DFT results

Within DFT (r2SCAN), H impurity at the Sigma 11 (332) symmetric tilt boundary about [1-10] in fcc Cu (one impurity atom per 1.20 nm²) (remark: not checked against measurements) is found to have a segregation energy of the interstitial solute to the free surface, referenced to an interstitial site in bulk Cu, most favourable site on either fracture surface (negative favours segregation) of -0.82 eV.

N at the coincidence interface of Cu(001) with TiN(001) (one solute atom per 0.83 nm², matched at 13:9 surface cells, rotated by 33.7°, TiN strained by 1.5% and 1.5%) was studied in DFT (r2SCAN) (remark: not checked against measurements; an idealized interface, with no sites tried inside the TiN), where its bulk-to-free-surface segregation energy of an interstitial solute in copper, onto the Cu fracture surface (negative ⇒ segregation favoured) equals -2.36 eV.